{"compound": "TiSi", "space_group": "Cmmm", "system": "(010) surface, 4.1 Å film", "method": "DFT-PBEsol", "WF [eV]": 3.72}
{"compound": "rutile VO2", "system": "(100) slab, 4.5-Å-thick slab", "method": "DFT (LDA)", "WF [eV]": 5.83, "measured": "VO2 (P21/c): work function = 4.81 eV"}
{"compound": "CuGaSTe", "space_group": "Pm", "system": "atomically thin sheet, 1L", "method": "DFT (LDA)", "remark": "doubtful", "WF [eV]": 5.06}
{"compound": "InAl2", "space_group": "P-3m1", "system": "(10-10) slab, 10.6-Å-thick slab", "method": "PBE+D3(BJ)", "WF [eV]": 4.05}
{"compound": "VIr3", "space_group": "Pm-3m", "system": "(111) slab, 4.4-Å-thick slab", "method": "DFT-PBE", "WF [eV]": 4.88}
{"compound": "In2BAlN4", "space_group": "I-4", "system": "(100) slab, 4.6-Å-thick slab", "method": "revPBE+D3(BJ)", "WF [eV]": 3.98}
{"compound": "half-Heusler ZrCoBi", "system": "(110) slab, 6.5-Å-thick slab", "method": "DFT-PBEsol", "WF [eV]": 4.04}
{"compound": "CaF2-type NiSi2", "system": "(111) slab, 9.3-Å-thick slab", "method": "DFT (LDA)", "WF [eV]": 4.66, "measured": "NiSi2 (Fm-3m): work function = 5.03 eV"}
{"compound": "MnFePBr", "space_group": "Pmm2", "system": "atomically thin sheet, N = 4 layers", "method": "rVV10", "remark": "doubtful", "WF [eV]": 5.29}
{"compound": "C", "system": "atomically thin sheet", "method": "HSE03", "remark": "doubtful", "WF [eV]": 4.29}
{"compound": "B2 TmZn", "system": "(110) slab, 4.9-Å-thick slab", "method": "DFT (LDA)", "WF [eV]": 3.38}
{"compound": "W2MoGe2Si4", "space_group": "C2/m", "system": "(010) slab, 4.6-Å-thick slab", "method": "DFT-PBEsol", "WF [eV]": 4.65}
{"compound": "Ga2TeSe", "space_group": "R-3m", "system": "(11-20) slab, 4.0-Å-thick slab", "method": "DFT-PBEsol", "WF [eV]": 4.91}
{"compound": "D019 Ti3Sn", "system": "(0001) slab, 4.7-Å-thick slab", "method": "RPBE", "WF [eV]": 3.73}
{"compound": "CoFe3", "space_group": "P4/mmm", "system": "(110) slab, 5.9-Å-thick slab", "method": "DFT-PBEsol", "WF [eV]": 4.90}
{"compound": "ScVAl2", "space_group": "Pmmm", "system": "(110) surface, 9.1 Å film", "method": "RPBE", "WF [eV]": 3.75}
{"compound": "Hf2ZrSe3Te3", "space_group": "Cm", "system": "atomically thin sheet, 1L", "method": "PBE+D3(BJ)", "WF [eV]": 4.87}
{"compound": "WReMoS6", "system": "atomically thin sheet", "method": "DFT-PBE", "WF [eV]": 3.97}
{"compound": "hexagonal close-packed Ni", "system": "(10-10) slab, 4.2-Å-thick slab", "method": "DFT-PBEsol", "WF [eV]": 5.12, "measured": "Ni (Fm-3m): work function = 4.91 eV"}
{"compound": "LaH2", "system": "(111) film, about 10 Å thick, with Br for the outermost H", "method": "DFT-PBE", "WF [eV]": 4.31}
{"compound": "K5Ba2Sb3", "system": "(100) surface slab, around 9 Å in thickness, indices relative to the ordered structure's axes", "method": "DFT (LDA)", "WF [eV]": 1.87}
{"compound": "Si", "system": "sheet", "method": "DFT-PBE", "remark": "doubtful", "WF [eV]": 4.60}
{"compound": "PtNiGeSi", "space_group": "Pmn21", "system": "(100) slab, 7.0-Å-thick slab", "method": "DFT-PBEsol", "WF [eV]": 4.84}
{"compound": "Ta2W3Mo", "space_group": "Cmm2", "system": "(010) slab, 9.1-Å-thick slab", "method": "DFT-PBEsol", "WF [eV]": 4.84}